Calculated properties

CsK2CoO2 [I4/mmm] was studied in DFT-r2SCAN, where its cell length a equals 5.263 Å and its c-axis length equals 9.734 Å.

A substitutional Ir impurity at the Co site (11-fold site) in CaCo6As4 [P-6m2] (site fraction 1/18) was studied in DFT-r2SCAN, where its cell length a equals 6.790 Å, its c-axis length equals 3.634 Å, its average distance from the dopant site to its 11 nearest neighbors equals 2.642 Å and its ΔV_atom/V_atom equals 1.273 %.

Within DFT-r2SCAN, a substitutional Sn impurity at the In site in Pd2InS3 [P-3m1] (site fraction 1/6) is found to have a cell length a of 7.214 Å, a c-axis length of 5.075 Å, an average distance from the dopant site to its 6 nearest neighbors of 2.774 Å and a ΔV_atom/V_atom of 0.257 %.

LaAu4Ag2 [I4/mmm] was studied in DFT-r2SCAN, where its cell length a equals 7.236 Å and its c-axis length equals 5.406 Å.

MgCoNi2C [P4/mmm] was studied in DFT-r2SCAN, where its cell length a equals 3.807 Å and its c-axis length equals 3.682 Å.

YIr6Ge3Si [P-6m2] was studied in DFT-r2SCAN, where its cell length a equals 7.115 Å and its c-axis length equals 3.854 Å.

Within DFT-r2SCAN, Chevrel-phase YMo6Se8 is found to have a cell length a of 9.518 Å and a c-axis length of 11.82 Å. When it is measured, a = 9.43, c = 11.78 Å (rhombohedral, hexagonal axes).

Within r2SCAN+D3(BJ), BiInSb2Te6 [P1] is found to have a cell length a of 4.306 Å, a b-axis length of 4.306 Å and a c-axis length of 20.64 Å.

Within DFT-r2SCAN, copper (Cu) [Fm-3m] is found to have a cell length a of 3.576 Å. Measurements on it find a = 3.6 Å (fcc, 298 K).

A substitutional Cu impurity at the Co site in Ir4CoAl5 [P4/mmm] (site fraction 1/4) was studied in DFT-r2SCAN, where its cell length a equals 2.963 Å, its c-axis length equals 14.96 Å, its average distance from the dopant site to its 8 nearest neighbors equals 2.542 Å and its ΔV_atom/V_atom equals 0.862 %.

Within DFT-r2SCAN, TaCu2Zn3 [P4/mmm] is found to have a cell length a of 2.847 Å and a c-axis length of 10.01 Å.

PtSeTe [P-3m1] was studied in r2SCAN+D3(BJ), where its cell length a equals 3.903 Å and its c-axis length equals 20.43 Å.

Within DFT-r2SCAN, Cd substituting for Cu (site 2 of 3) in Ni4Cu3Al7 [Amm2] (16.7% Cd) is found to have a cell length a of 2.942 Å, a b-axis length of 4.135 Å, a c-axis length of 28.93 Å, an average distance from the dopant site to its 14 nearest neighbors of 2.765 Å and a ΔV_atom/V_atom of 3.132 %.

Within DFT-r2SCAN, a substitutional Na impurity at the Zr site in Zr2Fe2In [P4/mbm] (site fraction 1/12) is found to have a cell length a of 7.226 Å, a c-axis length of 3.495 Å, an average distance from the dopant site to its 6 nearest neighbors of 2.838 Å and a ΔV_atom/V_atom of 0.838 %.

Within DFT-r2SCAN, CrTi2NbN4 [P2/m] is found to have a cell length a of 5.205 Å, a b-axis length of 3.018 Å, a c-axis length of 5.255 Å, a crystallographic density D_x of 6.327 g/cm³, an average distance from each atom to its closest neighbor of 2.116 Å and a mean interatomic distance between niobium and its 6 nearest neighbouring atoms of 2.172 Å.

A substitutional Si impurity at the P site (next to 4 Al) in In2Al5P3As4 [R3m] (site fraction 1/9) was studied in DFT-r2SCAN, where its cell length a equals 4.055 Å, its c-axis length equals 69.25 Å, its average distance from the dopant site to its 4 nearest neighbors equals 2.469 Å and its ΔV_atom/V_atom equals 0.652 %.

Within DFT-PBEsol, a substitutional Fe impurity at the Ni site (site 3 of 5) in TaMn3Ni12 [P4/mmm] (doped with 4.17% iron) is found to have a cell length a of 3.549 Å, a c-axis length of 14.10 Å, an average distance from the dopant site to its 12 nearest neighbors of 2.500 Å and a ΔV_atom/V_atom of 0.131 %.

Pt substituting for Ir in A15 V3Ir [Pm-3n] (12.5% Pt) was studied in DFT-r2SCAN, where its cell length a equals 4.760 Å, its average distance from the dopant site to its 12 nearest neighbors equals 2.679 Å and its ΔV_atom/V_atom equals 0.241 %.

Within DFT-r2SCAN, ScCu2Zn10 [P-1] is found to have a cell length a of 4.948 Å, a b-axis length of 6.585 Å and a c-axis length of 6.606 Å.

Fr4ZnP2 [R-3m] was studied in DFT-r2SCAN, where its cell length a equals 6.293 Å and its c-axis length equals 27.79 Å.

CrPdAu2 [P4/mmm] was studied in DFT-r2SCAN, where its cell length a equals 4.015 Å, its c-axis length equals 4.014 Å, its crystallographic density D_x equals 14.18 g/cm³, its average distance from each atom to its closest neighbor equals 2.839 Å and its mean interatomic distance between gold and its 12 nearest neighbouring atoms equals 2.839 Å.

Within DFT-r2SCAN, a substitutional Cd impurity at the Sn site in chalcopyrite-type zinc tin antimonide (site fraction 1/8) is found to have a cell length a of 6.285 Å, a c-axis length of 12.71 Å, an average distance from the dopant site to its 4 nearest neighbors of 2.810 Å and a ΔV_atom/V_atom of -0.590 %.

Within DFT-r2SCAN, a substitutional C impurity at the P site in CaRhP [P213] (site fraction 1/8) is found to have a cell length a of 6.094 Å, an average distance from the dopant site to its 3 nearest neighbors of 1.944 Å and a ΔV_atom/V_atom of -3.534 %.

Within DFT-PBEsol, a (11-20)-oriented slab of CdInSbSe (approximately 9 Å thick, indexed in the unit cell of the ordered structure) is found to have a cell length a of 7.687 Å, a b-axis length of 7.766 Å, an average distance from each atom to its closest neighbor of 2.666 Å and a vertical distance between the top and bottom atoms of 7.754 Å.